First-principles data

According to r²SCAN ΔSCF, a defect pair of a Mg dopant on an In site and a Ge dopant on an In site (Mg_In–Ge_In) in c-indium oxide (charge 0, on the In site with 6 O at 2.18 Å and the In site with 6 O at 2.13 to 2.23 Å, atom: Ge with 6 O at 1.91 to 2.00 Å, part of the defect) (remark: such values missed their lab check) has a ΔEB(Ge 2p) relative to Ge_In (q = +1) of -0.46 eV, an initial-state contribution to the Ge 2p core-level shift relative to substitutional Ge on the In site in charge state +1 of -0.47 eV and a final-state relaxation contribution to the Ge 2p BE shift (reference: Ge on the In sublattice at charge +1) of 0.01 eV. According to PBEsol ΔSCF on HSE06 geometries, a Ge atom (bonded to 2 Si at 2.42 to 2.47 Å and 1 Ge at 2.45 Å; 2.1 Å from the defect's centre; 6.4 Å into the Si0.5Ge0.5 from the interface) at a Ge vacancy (charge -1; spin moment 1 μB; 7.8 Å into the Si0.5Ge0.5 from the interface) in a stack of pseudomorphic Si0.5Ge0.5 on Si(001) (remark: atoms' shifts narrowly missed their lab check; one small model of the interface; the mean of any spin-split line) has an EB(Ge 2p) − ⟨EB⟩(Ge 2p inside defect-free Si0.5Ge0.5) of -0.74 eV. According to PBEsol ΔSCF on r²SCAN geometries, a defect pair of a Sc dopant on an Al site and a Ge dopant on an Al site (Sc_Al–Ge_Al) in wurtzite aluminum nitride (space group P63mc) (charge +1, atom: Ge with 4 N at 1.85 to 1.89 Å, part of the defect) (remark: such values missed their lab check) has a ΔEB(Ge 2p) relative to Ge_Al (q = +1) of -0.06 eV. At the HSE06 ΔSCF level, a Ge atom (bonded to 3 Si at 2.37 to 2.40 Å and 1 Ge at 2.40 Å; 6.1 Å from the defect's centre; 7.4 Å into the Si0.5Ge0.5 from the Si0.5Ge0.5/SiO2 interface at the channel's upper face) at interstitial H (charge -1; 7.2 Å into the Si0.5Ge0.5 from the Si0.5Ge0.5/SiO2 interface at the channel's upper face) in a stack of HfO2/SiO2/Si0.5Ge0.5(001) (channel strained to Si) (remark: atoms' shifts narrowly missed their lab check; one small model of the interface; the alloy is an ordered stand-in) shows an EB(Ge 2p) − ⟨EB⟩(Ge 2p inside defect-free Si0.5Ge0.5) of -0.19 eV. According to PBEsol ΔSCF on HSE06 geometries, a Ge atom (bonded to 3 Ge at 2.48 to 2.54 Å; 4.7 Å from the defect's centre; 2.1 Å into the Ge from the interface) at interstitial H (charge -1; 5.0 Å into the Ge from the interface) in a stack of GeO2/Ge(001) (remark: atoms' shifts narrowly missed their lab check; one small model of the interface) has a Ge 2p XPS chemical shift from the mean binding energy inside the defect-free germanium of -0.72 eV, an initial-state Ge 2p CLS vs. the mean line of the defect-free Ge interior of -0.73 eV and a final-state shift ΔEFS(Ge 2p) from the mean line inside defect-free Ge of 0.01 eV.